{"formula": "orthorhombic (Pca2_1) Hf₀.₅Zr₀.₅O₂(001) ferroelectric capacitor with Mo(110) electrodes at zero bias", "case": "8 cation planes thick, ordered alloy, bcc Mo strained to fit the film, abrupt single-domain model, polarization counted from cubic fluorite, with W in place of all the outermost cations and 1 O added for each outermost cation at its top interface, polarized away from the top interface", "xc": "RPBE on r2SCAN+rVV10 geometries", "remark": "not checked against measurements; the film became distorted at an interface", "shift of the top interface's electron barrier from the stoichiometric interface's [eV]": 0.53}
{"formula": "the reaction CH3C(C)C(C)CH3* + O* → CH3C(C)C(C)CH2* + OH* on Ru(0001)", "xc": "r2SCAN+rVV10//rev-vdW-DF2", "remark": "the same calculation in rev-vdW-DF2 missed its lab check", "activation barrier from the separately adsorbed reactants [eV]": 1.64}
{"formula": "macedonite (lead(II) titanate)", "case": "F_O, on the 1b site with 1 Ti neighbours at a mean 1.76 Å", "xc": "r2SCAN", "distance from the F atom to its nearest neighbour, Ti (charge 0) [Å]": 2.02, "displacement of the F atom from the lattice site (charge 0) [Å]": 0.07}
{"formula": "adsorbate-free Cu(111)", "case": "C atom (bonded to 3 H and C) of intact adsorbed acetic acid, coverage 1.14 per nm²", "xc": "PBEsol ΔSCF on r2SCAN+rVV10 geometries", "remark": "not checked against measurements; the hole is probably overscreened in this small cell; a charge-transfer final state, so the main line may lie higher", "core-level C 1s binding-energy shift (relative to C bonded to 3 H and C in gaseous AcOH, after adding the adsorbate-free surface's work function) [eV]": -0.53}
{"formula": "adsorbate-free Co(0001)", "case": "surface Co atom (bonded to 9 Co, and to Mo of the adsorbate; 0.2 Å below the adsorbate-free surface's top heavy atom) beside the adsorbed product of the step MoOCl4 → MoOCl3* + Cl*, coverage 1.19 per nm²", "xc": "r2SCAN ΔSCF on r2SCAN+rVV10 geometries", "remark": "its lab check passed, but had no case like this; its calibration, in a metal, may not carry over; the product may have lower forms; about the mean of a spin-split line", "core-level Co 2p3/2 binding energy (from the Fermi level, calibrated to one measured line) [eV]": 778.49}
{"formula": "amorphous InGaZnO₄ cooled from the melt at 270 K/ps", "case": "O atom (neighbours Ga at 1.86 Å (which has 4 O), Zn at 2.05 Å (5 O), Ga at 2.06 Å (3 O), In at 2.36 Å (5 O); 2.63 Å from the defect) at an O vacancy (charge 0; the missing O was bonded to 2 In, 1 Ga and 1 Zn; nearest metals Ga at 1.5 Å, Zn at 2.2 Å, In at 2.3 Å, In at 2.8 Å and Ga at 3.3 Å)", "xc": "LAK on r2SCAN geometries", "remark": "such values missed their lab check; a learned potential made the glass", "quadrupole coupling C_Q of ¹⁷O [MHz]": 2.54, "field-gradient asymmetry η": 0.62}
{"formula": "α-Al₂O₃(0001) slab with a fluorinated surface holding 15.3 F per nm²", "case": "reaction Al* + 3 F* + 3 Ga(NMe2)3(g) → Al vacancy + Al(NMe2)3(g) + 3 GaF(NMe2)2(g) at a top Al atom (originally bonded to 3 O and 3 F), 1.37 nm² cell", "xc": "RPBE//r2SCAN+rVV10", "remark": "r2SCAN+rVV10 missed its lab check on which materials etch; the last uptake includes an O atom's return to its site", "overall reaction energy per atom removed [eV]": 3.10}
{"formula": "methylated amorphous SiO₂ as a model for SiOCH, with 2.8 Si–CH₃ nm⁻² and 1.4 OH nm⁻²", "case": "reaction O-[C3H9Si]* + Ru(EtCp)2 → O-Ru(EtCp)* + [C3H9Si]EtCp (Ru(EtCp)2 = bis(ethylcyclopentadienyl)ruthenium) at a full inhibitor layer of (dimethylamino)trimethylsilane (bound by SiMe3(NMe2) + H* → SiC3H9* + C2H7N; 0.7 per nm²), 1.45 nm² cell", "xc": "r2SCAN+rVV10", "remark": "not checked against measurements; one patch of a glass that a learned potential made; the slab may have a lower form", "reaction energy (from the separated reactants to the adsorbed products) [eV]": 2.45, "reaction energy (from the separated reactants to the separated products) [eV]": 3.54}
{"formula": "hafnium(III) nitride", "sg": "Fm3̄m, No. 225", "case": "randomly distributed O_N substitutional defects, 5.8 per 100 lattice sites, or 12% of the N sites", "xc": "r2SCAN on PBEsol geometries", "rough share of the projected density of states at the Fermi level (on Hf) [%]": 83, "rough share of the projected density of states at the Fermi level (on N) [%]": 15, "rough share of the projected density of states at the Fermi level (on O) [%]": 2}
{"formula": "gaseous AlH2(PH3)⁺", "case": "singlet, cation of: dihydrido(phosphine)aluminium", "xc": "ωB97X-D3(BJ)", "zero-point energy [eV]": 1.109, "lowest harmonic wavenumber [cm-1]": 18, "highest harmonic wavenumber [cm-1]": 2558}
{"formula": "Ni(CO) adsorbed on Ni/Si-terminated NiSi(111)", "xc": "optB88-vdW//rev-vdW-DF2", "remark": "the same calculation in rev-vdW-DF2 missed its lab check", "formation energy (against Ni(s), CH4(g), H2O(g) and H2(g)) [eV]": 0.34}
{"formula": "SiH₄ adsorbed on the clean m-HfO₂(1̄11) surface", "case": "coverage 0.76 per nm², intact", "xc": "rev-vdW-DF2//r2SCAN+rVV10", "remark": "not checked against measurements; at best metastable, as a reacted form is lower in r2SCAN+rVV10", "adsorption energy (negative if bound) [eV]": -0.51}
{"formula": "H adatom on Mo(110) already carrying 1.8 CH₂CHCH₂ species/nm²", "case": "1.12 nm² cell", "xc": "rev-vdW-DF2", "shortest bond from adsorbate H to surface Mo [Å]": 1.94}
{"formula": "NiO* dissociation to Ni* and O* on the Ni(111) surface", "xc": "harmonic transition-state theory on RPBE//rev-vdW-DF2", "remark": "the saddle has no imaginary mode on a rigid slab", "log10 of the forward rate constant in s⁻¹ (200 °C)": 11.6, "log10 of the forward rate constant in s⁻¹ (300 °C)": 11.7, "log10 of the forward rate constant in s⁻¹ (400 °C)": 11.8, "log10 of the backward rate constant in s⁻¹ (300 °C, per site at unit coverages)": 10.2}
{"formula": "loss of one I atom from adsorbed SiBr₃I to the surface, forming SiBr₃* and I*, on Si-terminated TaSi₂(101̄2)", "xc": "harmonic transition-state theory on rev-vdW-DF2", "remark": "this method missed its lab check on barriers; the surface itself rearranges", "log10 of the backward rate constant in s⁻¹ (300 °C, per site at unit coverages)": -2.8}
{"formula": "FE Hf₀.₅Zr₀.₅O₂(001) (Pca2_1) between Si-terminated CoSi₂(001) plates with no voltage across them", "case": "16 cation planes thick, ordered alloy, fluorite-type CoSi2 strained to fit the film, abrupt single-domain model, polarization counted from cubic fluorite, planes counted from the interface that the polarization points away from", "xc": "r2SCAN+rVV10", "remark": "not checked against measurements; the electrode is strained by up to 5.1%", "density of states at the Fermi level in cation plane 7 [per eV per cation]": 6.2e-09, "density of states at the Fermi level in cation plane 8 [per eV per cation]": 1.1e-09, "density of states at the Fermi level in cation plane 9 [per eV per cation]": 1.6e-09, "density of states at the Fermi level in cation plane 10 [per eV per cation]": 1.3e-08, "density of states at the Fermi level in cation plane 11 [per eV per cation]": 1.3e-07, "density of states at the Fermi level in cation plane 12 [per eV per cation]": 1.7e-06}
{"formula": "strontium triarsenide", "sg": "C2/m, No. 12", "case": "r2SCAN structure, axes c < b < a", "xc": "r2SCAN + Boltzmann transport with a constant relaxation time", "remark": "this method missed its lab check on Hall coefficients for a constant mean free path; without dispersion, so weakly bound layers or chains may lie too far apart; its Fermi surface is small, so slight doping could change this greatly; the mean Hall coefficient's sign depends on the scattering that is assumed; so anisotropic that a polycrystal's value can lie far from the mean", "ordinary weak-field Hall coefficient at 295 K (negative if electron-like) (averaged over directions) [×10⁻¹⁰ m³/C]": 39.8}
{"formula": "In-Ga-Zn oxide (amorphous, 1:1:2 metal atomic ratio)", "case": "O atom (bonded to 1 In, 1 Ga and 2 Zn at 1.84 to 2.19 Å), defect-free, quenched sample 4", "xc": "r2SCAN with semicore states", "remark": "such values missed their lab check; a learned potential made the glass; the sign means little, as η is near 1", "quadrupole coupling C_Q of ¹⁷O [MHz]": -4.14}
{"formula": "O vacancy with added 2 H near the interface of amorphous Al2O3 on β-Ga2O3(-201)", "case": "1.1 Å into the β-Ga2O3 from interface 1", "xc": "HSE06", "remark": "one site in one model; the passivant doesn't stay bonded at the defect; includes a wider rearrangement of the stack; not checked against measurements", "binding energy (positive if bound) relative to 2 separate atoms of interstitial H 4.3 Å into the β-Ga2O3 (Fermi level at the VBM of β-Ga2O3) [eV]": 0.37, "binding energy (positive if bound) relative to 2 separate atoms of interstitial H 4.3 Å into the β-Ga2O3 (Fermi level at mid-gap of β-Ga2O3) [eV]": 0.37}
{"formula": "gaseous Hf(MeCp)2(OMe)", "case": "name: methoxobis(methylcyclopentadienyl)hafnium", "xc": "PBE0-D3(BJ)//ωB97X-D3(BJ)", "remark": "not checked against measurements; more diffuse functions might bind the anion more", "adiabatic electron affinity [eV]": 0.05, "anion vertical detachment energy [eV]": 0.17}
{"formula": "gas-phase dissociative electron attachment e⁻ + IrMeCl2 → IrCl2⁻ + CH3", "xc": "CCSD(T)//ωB97X-D3(BJ)", "remark": "not checked against measurements", "thermochemical threshold energy at 0 K [eV]": -0.71}
{"formula": "amorphous Ga₂O₃", "case": "O atom (bonded to 3 Ga; 3.55 Å from the defect) (the higher in shift of 2 such) at interstitial H (charge +1; as a hydroxyl; nearest metals Ga at 2.4 Å, Ga at 2.5 Å, Ga at 2.6 Å, Ga at 2.6 Å and Ga at 2.7 Å)", "xc": "r2SCAN", "remark": "not checked against measurements; a learned potential made the glass; without the cell's charged background, about 0.2 eV higher per unit of positive charge; with the core hole its sign may differ", "initial-state O 1s binding-energy shift (relative to its element's mean in the defect-free film) [eV]": 0.12, "initial-state O 1s binding-energy shift (relative to the same atom without the defect) [eV]": 0.02}
{"formula": "SiO₂/Si(001) (model 2)", "case": "Si atom (bonded to 1 O at 1.64 Å, 1 H at 1.65 Å and 2 Si at 2.33 to 2.35 Å; bonded to the added H; 2.8 Å into the Si from the interface) at an O vacancy with added H (charge +1; 1.3 Å into the Si from the interface) in a stack", "xc": "HSE06", "remark": "one small model of the interface", "intrinsic-atomic-orbital (IAO) charge of Si (ground state) [e]": 0.78}
{"formula": "the gas-phase dissociative ionization e⁻ + Si(iPr)Cl2 → Si(iPr)Cl⁺ + Cl + 2 e⁻", "xc": "CCSD(T)//ωB97X-D3(BJ)", "remark": "not checked against measurements", "thermochemical threshold energy at 0 K [eV]": 11.61}
{"formula": "gaseous SF3Br", "case": "name: bromotrifluorosulfur", "xc": "B2GP-PLYP-D3(BJ)//ωB97X-D3(BJ)", "remark": "not checked against measurements", "vertical ionization energy [eV]": 11.77, "vertical electron affinity [eV]": 1.01, "adiabatic electron affinity [eV]": 2.54, "anion vertical detachment energy [eV]": 3.89}
{"formula": "polar orthorhombic (Pca21) Hf0.5Zr0.5O2 with Mg on 6.25% of the cation sites and compensating vacancies on 3.12% of the O sites", "case": "(111) film at +2% biaxial strain, one quasi-random Hf15Zr15Mg2O62 cell", "xc": "r2SCAN+rVV10", "mean Born effective charge of Mg [e]": 2.27, "mean Born effective charge of Hf [e]": 5.17, "mean Born effective charge of Zr [e]": 5.28, "mean Born effective charge of O [e]": -2.60}
{"formula": "carbon", "sg": "Fd3̄m, No. 227", "case": "(1 1 1)-oriented surface, 18.5 Å slab, relaxed in the 1×1 cell, cut between atomic planes 1.54 Å apart, for the C atom 0.36 Å below the outermost atom", "xc": "r2SCAN", "outward displacement from the bulk site [Å]": 0.09, "lateral displacement from the bulk site [Å]": 0.00, "Bader charge [e]": 0.03, "shortest C-C distance [Å]": 1.496, "atomic magnetic moment [μB]": 0.05}
{"formula": "reaction CH₃C(O)OOH + SiH₃(GeH₃) → CH₃COOH + GeH₂(OH)(SiH₃) in aqueous solution", "case": "undissociated molecules at 1 mol/L in pure water, no explicit solvent", "xc": "r2SCAN-D4/SMD//B3LYP-D4", "remark": "checked against only a few measurements", "Gibbs energy of reaction at 25 °C [kJ/mol]": -340.2}
{"formula": "reaction CrO₂(OH)(g) → CrO₂(g) + OH(g)", "xc": "PBE0-D3(BJ)//ωB97X-D3(BJ)", "remark": "not checked against measurements; the double hybrid and the other functionals disagree", "bond dissociation energy at 0 K [eV]": 3.83}
{"formula": "La,Ce-codoped polar orthorhombic (Pca2_1) Hf₀.₅Zr₀.₅O₂ with La on 12.5% and Ce on 6.25% of the cation sites and compensating vacancies on 3.12% of the O sites", "case": "stress-free, one quasi-random Hf13Zr13La4Ce2O62 cell, single domain, axis 1 the long one and 3 along the polarization as counted from fluorite", "xc": "r2SCAN+rVV10", "remark": "not checked against measurements; the polar phase is strongly distorted", "elastic constant C44 [GPa]": 75, "elastic constant C55 [GPa]": 66, "elastic constant C66 [GPa]": 84}
{"formula": "As in place of one Ir atom 4.4 Å below the Al/Ir-terminated IrAl(110) surface", "xc": "r2SCAN+rVV10 on rescaled rev-vdW-DF2 geometries", "remark": "the same calculation in rev-vdW-DF2 missed its lab check on pure metals", "substitution energy (As taken from gaseous AsH3 minus 3/2 H2, Ir returned to solid Ir) [eV]": 3.38}
{"formula": "gas-phase dissociative electron attachment e⁻ + AsMe2(iPr) → AsMe2 + iPr⁻", "xc": "r2SCAN-D4//ωB97X-D3(BJ)", "remark": "not checked against measurements", "thermochemical threshold energy at 0 K [eV]": 2.68}